crystal; symmetry; system; functional; remark; result
monoclinic ZrSeTe; #11; -; rev-vdW-DF2; -; "density of states within about 0.2 eV of the Fermi level 0.218 states/eV per atom; energy relative to the P1 structure 2.94 meV/atom"
tetragonal Li8Ag; #139; -; DFT-LDA; -; density of states within about 0.2 eV of the Fermi level 0.467 states/eV per atom
monoclinic In2Sb2S3Te3; #10; -; rev-vdW-DF2; doubtful; density of states within about 0.2 eV of the Fermi level 0.243 states/eV per atom
orthorhombic AgF2; #64; +1% biaxial strain in the (010) plane; DFT (r2SCAN); -; density of states within about 0.2 eV of the Fermi level 0.530 states/eV per atom
tetragonal In8Al; #139; -; DFT (PBEsol); doubtful; density of states within about 0.2 eV of the Fermi level 0.489 states/eV per atom
ScSbS; P4/nmm; +4.5% uniaxial strain along [001], other dimensions held; HSE12; -; density of states within about 0.2 eV of the Fermi level 0.066 states/eV per atom
cubic Cs2PF6; #225; -; DFT-LDA; doubtful: the average over energy may be far from the value at the Fermi level itself, and can even change the other way; density of states within about 0.2 eV of the Fermi level 0.456 states/eV per atom
Ni3Ag; Pmm2; -; DFT (r2SCAN); -; "density of states within about 0.2 eV of the Fermi level 0.957 states/eV per atom; mean Fermi velocity 2.790 10⁵ m/s; spin polarisation near the Fermi level -69.03 %; largest spin moment on one atom 0.774 μB; orbital moment of the most magnetic element 0.057 μB"